DFT results

LAK with a full core hole on r²SCAN geometries gives an O atom (neighbours Ga at 2.10 Å (which has 5 O), In at 2.13 Å (6 O), In at 2.15 Å (6 O), In at 2.22 Å (6 O)) in amorphous ternary oxide containing indium and gallium in a mole ratio of 2 to 1 (defect-free, quenched sample 5, 1 eV broadening, energy scale calibrated to ZnO's measured peak) (remark: not checked against measurements; a learned potential made the glass) a peak cross-section of the O K-edge absorption (1st of 3 peaks) of 1.20 Mb, a peak cross-section of the O K-edge absorption (2nd of 3 peaks) of 0.77 Mb and a peak cross-section of the O K-edge absorption (3rd of 3 peaks) of 0.73 Mb. r²SCAN with a full core hole gives an O atom (neighbours Ga at 1.88 Å (which has 4 O), Ga at 1.90 Å (4 O), Zn at 2.04 Å (4 O), In at 2.29 Å (5 O)) in non-crystalline In–Ga–Zn oxide with [In]:[Ga]:[Zn] = 2:1:2 (defect-free, quenched sample 5, 1 eV broadening, energy scale calibrated to ZnO's measured peak) (remark: not checked against measurements; a learned potential made the glass) a peak cross-section of the O K-edge absorption (1st of 2 peaks) of 1.13 Mb and a peak cross-section of the O K-edge absorption (2nd of 2 peaks) of 1.04 Mb. r²SCAN with half a core hole predicts that an O atom (neighbours Zn at 1.94 Å (which has 4 O), Zn at 2.05 Å (5 O), In at 2.18 Å (5 O), In at 2.24 Å (6 O)) in amorphous ternary oxide containing indium and zinc in a mole ratio of 1 to 2 (defect-free, quenched sample 5, 1 eV broadening, energy scale calibrated to ZnO's measured peak) (remark: not checked against measurements; a learned potential made the glass) has a peak cross-section of the O K-edge absorption (1st of 2 peaks) of 0.98 Mb and a peak cross-section of the O K-edge absorption (2nd of 2 peaks) of 1.21 Mb. LAK with a full core hole on r²SCAN geometries gives an O atom (neighbours Ga at 1.80 Å (which has 4 O), Zn at 1.88 Å (4 O), Zn at 1.93 Å (5 O)) in amorphous ternary oxide containing gallium and zinc in a mole ratio of 1 to 2 (defect-free, quenched sample 2, 1 eV broadening, energy scale calibrated to ZnO's measured peak) (remark: not checked against measurements; a learned potential made the glass) a peak cross-section of the O K-edge absorption (1st of 4 peaks) of 0.90 Mb, a peak cross-section of the O K-edge absorption (2nd of 4 peaks) of 1.10 Mb, a peak cross-section of the O K-edge absorption (3rd of 4 peaks) of 0.67 Mb and a peak cross-section of the O K-edge absorption (4th of 4 peaks) of 0.47 Mb. LAK with a full core hole on r²SCAN geometries gives the mean spectrum of 8 random O atoms in non-crystalline In–Ga–Zn oxide with [In]:[Ga]:[Zn] = 10:1:1 (defect-free, quenched sample 6, 1 eV broadening, energy scale calibrated to ZnO's measured peak) (remark: not checked against measurements; a learned potential made the glass) a peak cross-section of the O K-edge absorption (1st of 2 peaks) of 0.93 Mb and a peak cross-section of the O K-edge absorption (2nd of 2 peaks) of 0.70 Mb. r²SCAN with a full core hole predicts that an O atom (neighbours In at 2.19 Å (which has 6 O), In at 2.23 Å (6 O), In at 2.29 Å (6 O), In at 2.36 Å (6 O)) in amorphous In-Ga oxide (In:Ga = 3:1) (defect-free, quenched sample 6, 1 eV broadening, energy scale calibrated to ZnO's measured peak) (remark: not checked against measurements; a learned potential made the glass) has a peak cross-section of the O K-edge absorption (1st of 4 peaks) of 1.02 Mb, a peak cross-section of the O K-edge absorption (2nd of 4 peaks) of 0.93 Mb, a peak cross-section of the O K-edge absorption (3rd of 4 peaks) of 0.39 Mb and a peak cross-section of the O K-edge absorption (4th of 4 peaks) of 0.34 Mb. r²SCAN with half a core hole gives an O atom (neighbours In at 2.13 Å (which has 5 O), In at 2.13 Å (5 O), In at 2.26 Å (6 O), In at 2.27 Å (6 O)) in amorphous In2O3 (defect-free, quenched sample 5, 1 eV broadening, energy scale calibrated to ZnO's measured peak) (remark: not checked against measurements; a learned potential made the glass) a peak cross-section of the O K-edge absorption (1st of 2 peaks) of 1.32 Mb and a peak cross-section of the O K-edge absorption (2nd of 2 peaks) of 0.89 Mb. r²SCAN with a full core hole predicts that an O atom (neighbours Ga at 1.80 Å (which has 4 O), Ga at 1.81 Å (4 O)) in amorphous In-Ga-Zn oxide (In:Ga:Zn = 1:4:1) (defect-free, quenched sample 4, rearranged to a lower form, 1 eV broadening, energy scale calibrated to ZnO's measured peak) (remark: not checked against measurements; a learned potential made the glass) has a peak cross-section of the O K-edge absorption (1st of 2 peaks) of 1.13 Mb and a peak cross-section of the O K-edge absorption (2nd of 2 peaks) of 0.74 Mb. LAK with a full core hole on r²SCAN geometries predicts that an O atom (neighbours Ga at 1.88 Å (which has 4 O), Zn at 1.96 Å (4 O), In at 2.09 Å (4 O)) in non-crystalline In–Ga–Zn oxide with [In]:[Ga]:[Zn] = 2:1:1 (defect-free, quenched sample 5, 1 eV broadening, energy scale calibrated to ZnO's measured peak) (remark: not checked against measurements; a learned potential made the glass) has a peak cross-section of the O K-edge absorption (1st of 2 peaks) of 0.88 Mb and a peak cross-section of the O K-edge absorption (2nd of 2 peaks) of 0.96 Mb. r²SCAN with a full core hole gives an O atom (neighbours Ga at 1.88 Å (which has 4 O), Zn at 2.09 Å (4 O), In at 2.21 Å (5 O), Ga at 2.23 Å (5 O); 2.1 Å from the defect) at an O vacancy (charge +2; the missing O was bonded to 1 In and 2 Ga; nearest metals In at 2.0 Å, Ga at 2.3 Å, Ga at 2.5 Å, Ga at 3.5 Å and Ga at 3.7 Å) in non-crystalline In–Ga–Zn oxide with [In]:[Ga]:[Zn] = 2:3:1 (1 eV broadening, energy scale calibrated to ZnO's measured peak) (remark: not checked against measurements; a learned potential made the glass; includes a lasting rearrangement of the glass) a peak cross-section of the O K-edge absorption (1st of 2 peaks) of 1.78 Mb and a peak cross-section of the O K-edge absorption (2nd of 2 peaks) of 0.51 Mb. r²SCAN with half a core hole gives an O atom (neighbours Zn at 1.92 Å (which has 4 O), In at 2.06 Å (5 O), In at 2.18 Å (5 O), In at 2.59 Å (4 O); 3.6 Å from the defect) at an O vacancy (charge 0; the missing O was bonded to 2 In, 1 Ga and 1 Zn; nearest metals In at 1.7 Å, In at 1.9 Å, Zn at 2.6 Å, Ga at 3.2 Å and Ga at 3.3 Å) in non-crystalline In–Ga–Zn oxide with [In]:[Ga]:[Zn] = 5:1:3 (1 eV broadening, energy scale calibrated to ZnO's measured peak) (remark: not checked against measurements; a learned potential made the glass) a peak cross-section of the O K-edge absorption (1st of 4 peaks) of 0.91 Mb, a peak cross-section of the O K-edge absorption (2nd of 4 peaks) of 0.73 Mb, a peak cross-section of the O K-edge absorption (3rd of 4 peaks) of 0.86 Mb and a peak cross-section of the O K-edge absorption (4th of 4 peaks) of 0.44 Mb. r²SCAN with half a core hole predicts that an O atom (neighbours Zn at 1.90 Å (which has 4 O), In at 2.13 Å (6 O), In at 2.17 Å (6 O), In at 2.40 Å (6 O)) in non-crystalline In–Ga–Zn oxide with [In]:[Ga]:[Zn] = 5:1:6 (defect-free, quenched sample 7, 1 eV broadening, energy scale calibrated to ZnO's measured peak) (remark: not checked against measurements; a learned potential made the glass) has a peak cross-section of the O K-edge absorption (1st of 3 peaks) of 1.02 Mb, a peak cross-section of the O K-edge absorption (2nd of 3 peaks) of 1.07 Mb and a peak cross-section of the O K-edge absorption (3rd of 3 peaks) of 0.38 Mb. r²SCAN with half a core hole predicts that an O atom (of a hydroxyl; neighbours Zn at 1.97 Å (which has 4 O), Zn at 1.97 Å (4 O), Zn at 2.10 Å (4 O); H at 0.986 Å; 0.99 Å from the defect) at interstitial H (charge +1; as a hydroxyl; nearest metals Zn at 2.4 Å, Zn at 2.5 Å, Zn at 2.6 Å, Ga at 2.9 Å and Zn at 3.2 Å) in non-crystalline In–Ga–Zn oxide with [In]:[Ga]:[Zn] = 2:1:3 (1 eV broadening, energy scale calibrated to ZnO's measured peak) (remark: not checked against measurements; a learned potential made the glass; includes a lasting rearrangement of the glass) has a peak cross-section of the O K-edge absorption (the only peak) of 1.55 Mb. LAK with a full core hole on r²SCAN geometries gives an O atom (neighbours Zn at 1.92 Å (which has 4 O), Zn at 1.97 Å (4 O), Zn at 2.01 Å (4 O), In at 2.29 Å (6 O)) in non-crystalline In–Ga–Zn oxide with [In]:[Ga]:[Zn] = 1:1:2 (defect-free, quenched sample 6, 1 eV broadening, energy scale calibrated to ZnO's measured peak) (remark: not checked against measurements; a learned potential made the glass) a peak cross-section of the O K-edge absorption (1st of 2 peaks) of 1.03 Mb and a peak cross-section of the O K-edge absorption (2nd of 2 peaks) of 0.66 Mb. r²SCAN with half a core hole predicts that an O atom (neighbours Zn at 2.04 Å (which has 5 O), In at 2.08 Å (5 O), In at 2.14 Å (6 O), Zn at 2.22 Å (5 O)) in amorphous ternary oxide containing indium and zinc in a mole ratio of 2 to 1 (defect-free, quenched sample 1, 1 eV broadening, energy scale calibrated to ZnO's measured peak) (remark: not checked against measurements; a learned potential made the glass) has a peak cross-section of the O K-edge absorption (1st of 5 peaks) of 0.73 Mb, a peak cross-section of the O K-edge absorption (2nd of 5 peaks) of 0.93 Mb, a peak cross-section of the O K-edge absorption (3rd of 5 peaks) of 0.78 Mb, a peak cross-section of the O K-edge absorption (4th of 5 peaks) of 0.76 Mb and a peak cross-section of the O K-edge absorption (5th of 5 peaks) of 0.53 Mb. r²SCAN with a full core hole gives an O atom (neighbours Ga at 2.00 Å (which has 6 O), Ga at 2.01 Å (5 O), In at 2.09 Å (4 O), In at 2.36 Å (6 O)) in amorphous ternary oxide containing indium and gallium in a mole ratio of 1 to 1 (defect-free, quenched sample 6, 1 eV broadening, energy scale calibrated to ZnO's measured peak) (remark: not checked against measurements; a learned potential made the glass) a peak cross-section of the O K-edge absorption (1st of 2 peaks) of 1.00 Mb and a peak cross-section of the O K-edge absorption (2nd of 2 peaks) of 1.00 Mb. LAK with a full core hole on r²SCAN geometries predicts that an O atom (of a hydroxyl; neighbours In at 2.14 Å (which has 6 O), In at 2.31 Å (6 O), In at 2.46 Å (6 O); H at 0.977 Å; 0.98 Å from the defect) at interstitial H (charge +1; as a hydroxyl; nearest metals In at 2.6 Å, In at 2.7 Å, In at 2.8 Å, Ga at 2.8 Å and In at 2.9 Å) in amorphous In-Ga-Zn oxide (In:Ga:Zn = 3:1:2) (1 eV broadening, energy scale calibrated to ZnO's measured peak) (remark: not checked against measurements; a learned potential made the glass) has a peak cross-section of the O K-edge absorption (1st of 2 peaks) of 1.57 Mb and a peak cross-section of the O K-edge absorption (2nd of 2 peaks) of 0.88 Mb. r²SCAN with half a core hole gives the mean spectrum of 64 random O atoms in amorphous Ga2O3 (defect-free, 1 eV broadening, energy scale calibrated to ZnO's measured peak) (remark: not checked against measurements; a learned potential made the glass) a peak cross-section of the O K-edge absorption (1st of 2 peaks) of 0.99 Mb and a peak cross-section of the O K-edge absorption (2nd of 2 peaks) of 0.96 Mb. r²SCAN with a full core hole gives an O atom (neighbours Ga at 1.80 Å (which has 4 O), Ga at 1.92 Å (6 O), Zn at 1.95 Å (4 O)) in amorphous ternary oxide containing gallium and zinc in a mole ratio of 5 to 1 (defect-free, quenched sample 7, 1 eV broadening, energy scale calibrated to ZnO's measured peak) (remark: not checked against measurements; a learned potential made the glass) a peak cross-section of the O K-edge absorption (1st of 3 peaks) of 0.88 Mb, a peak cross-section of the O K-edge absorption (2nd of 3 peaks) of 1.14 Mb and a peak cross-section of the O K-edge absorption (3rd of 3 peaks) of 0.35 Mb. LAK with a full core hole on r²SCAN geometries predicts that an O atom (neighbours In at 2.09 Å (which has 5 O), In at 2.19 Å (5 O), In at 2.25 Å (6 O)) in amorphous ternary oxide containing indium and zinc in a mole ratio of 5 to 1 (defect-free, quenched sample 5, 1 eV broadening, energy scale calibrated to ZnO's measured peak) (remark: not checked against measurements; a learned potential made the glass) has a peak cross-section of the O K-edge absorption (1st of 4 peaks) of 0.95 Mb, a peak cross-section of the O K-edge absorption (2nd of 4 peaks) of 0.73 Mb, a peak cross-section of the O K-edge absorption (3rd of 4 peaks) of 0.52 Mb and a peak cross-section of the O K-edge absorption (4th of 4 peaks) of 0.42 Mb. r²SCAN with half a core hole predicts that an O atom (neighbours Ga at 1.83 Å (which has 4 O), Zn at 1.86 Å (4 O), In at 2.17 Å (6 O); 2.95 Å from the defect) at an O vacancy (charge 0; the missing O was bonded to 2 In and 1 Zn; nearest metals In at 1.6 Å, In at 2.3 Å, Ga at 2.8 Å, Zn at 2.9 Å and Ga at 3.4 Å) in non-crystalline In–Ga–Zn oxide with [In]:[Ga]:[Zn] = 3:2:1 (1 eV broadening, energy scale calibrated to ZnO's measured peak) (remark: not checked against measurements; a learned potential made the glass) has a peak cross-section of the O K-edge absorption (1st of 3 peaks) of 0.98 Mb, a peak cross-section of the O K-edge absorption (2nd of 3 peaks) of 1.20 Mb and a peak cross-section of the O K-edge absorption (3rd of 3 peaks) of 0.44 Mb. r²SCAN with half a core hole predicts that an O atom (neighbours Zn at 1.84 Å (which has 4 O), Zn at 1.87 Å (5 O), Zn at 1.93 Å (5 O)) in non-crystalline In–Ga–Zn oxide with [In]:[Ga]:[Zn] = 1:3:6 (defect-free, quenched sample 8, 1 eV broadening, energy scale calibrated to ZnO's measured peak) (remark: not checked against measurements; a learned potential made the glass) has a peak cross-section of the O K-edge absorption (1st of 3 peaks) of 1.15 Mb, a peak cross-section of the O K-edge absorption (2nd of 3 peaks) of 0.60 Mb and a peak cross-section of the O K-edge absorption (3rd of 3 peaks) of 0.59 Mb. r²SCAN with a full core hole predicts that an O atom (neighbours Zn at 1.87 Å (which has 4 O), In at 2.00 Å (4 O), In at 2.16 Å (6 O)) in underdense amorphous InGaZnO4 of density 5.24 g/cm³ (defect-free, quenched sample 7, 1 eV broadening, energy scale calibrated to ZnO's measured peak) (remark: not checked against measurements; a learned potential made the glass) has a peak cross-section of the O K-edge absorption (1st of 4 peaks) of 0.52 Mb, a peak cross-section of the O K-edge absorption (2nd of 4 peaks) of 0.85 Mb, a peak cross-section of the O K-edge absorption (3rd of 4 peaks) of 0.72 Mb and a peak cross-section of the O K-edge absorption (4th of 4 peaks) of 0.41 Mb. LAK with a full core hole on r²SCAN geometries predicts that an O atom (neighbours Ga at 1.87 Å (which has 4 O), Zn at 1.97 Å (4 O), Zn at 2.07 Å (5 O), In at 2.36 Å (6 O)) in amorphous In-Ga-Zn oxide (In:Ga:Zn = 2:2:1) (defect-free, quenched sample 7, 1 eV broadening, energy scale calibrated to ZnO's measured peak) (remark: not checked against measurements; a learned potential made the glass) has a peak cross-section of the O K-edge absorption (1st of 2 peaks) of 1.13 Mb and a peak cross-section of the O K-edge absorption (2nd of 2 peaks) of 1.27 Mb.